monoclinic hafnium oxide, indium–hydrogen complex (In_{Hf}–H_{i}), global-minimum configuration found for each charge state by HSE06 (remark: the pair may not be bound; it may have changed its form; not checked against measurements) -> transition level above the valence band top at -2% biaxial strain in the (001) plane (0/-2) 4.431 eV
monoclinic zirconia in P21/c, carbon–chlorine complex (C_{O}–Cl_{O}), charge -2, spin 1/2, on the O site with 4 Zr at a mean 2.21 Å and the O site with 3 Zr at a mean 2.09 Å, about C1 symmetry, nucleus: Zr with 6 O at 2.11 to 2.28 Å and 1 Cl at 2.41 Å, with the most spin by PBEsol on HSE06 geometries -> net spin on the atom (in its Voronoi cell) 0.296 electrons